{"formula": "hydroxylated m-ZrO2(-111) surface with 4.5 nm⁻² of bridging OH", "case": "reaction O-H* + Si2Cl6 → O-Si(SiCl3)Cl2* + HCl (first ligand exchange; SiCl3 = trichlorosilyl), simulation cell of area 1.33 nm²", "xc": "r²SCAN+rVV10", "remark": "the saddle covers only part of the step", "TS bond length of the new H-Cl bond [Å]": 1.66, "TS bond length of the new Si-O bond [Å]": 1.69, "saddle-point distance R(O···H) of the bond broken in the reaction [Å]": 1.11, "saddle-point distance R(Si···Cl) of the bond broken in the reaction [Å]": 2.99}
{"formula": "α-cristobalite SiO2(101) with 4.9 single silanols per nm²", "case": "reaction Mg-O-H* + TiCl4 → Mg-O-TiCl3* + HCl (next cycle's ligand exchange; following O-H* + MgCp2 → O-Mg(C5H5)* + CpH and then O-Mg(C5H5)* + H2O → O-Mg(OH)* + CpH; the grafted Mg is bonded to two O and one OH of the surface), 1.63 nm² cell", "xc": "r²SCAN+rVV10", "remark": "the reference surface relaxed to a lower form; the starting fragment isn't quite the equation's", "TS bond length of the new H-Cl bond [Å]": 1.70, "TS bond length of the new Ti-O bond [Å]": 1.80, "saddle-point distance R(O···H) of the bond broken in the reaction [Å]": 1.10, "saddle-point distance R(Ti···Cl) of the bond broken in the reaction [Å]": 3.23}
{"formula": "H-terminated Si0.5Ge0.5(100)-(2×1) with one H per dimer atom", "case": "reaction Si-H* + SiCl4 → Si-SiCl3* + HCl (ligand exchange on a hydrogen-ended surface), surface supercell of 1.22 nm²", "xc": "r²SCAN+rVV10", "remark": "one random arrangement of the alloy", "transition-state interatomic distance of the H–Cl bond made in the reaction [Å]": 1.96, "transition-state interatomic distance of the Si–Si bond made in the reaction [Å]": 2.75, "R(Si-H) in the transition-state geometry, bond broken [Å]": 1.77, "R(Si-Cl) in the transition-state geometry, bond broken [Å]": 3.04, "lower-bound estimate of the transition structure's imaginary frequency [cm^-1]": 476}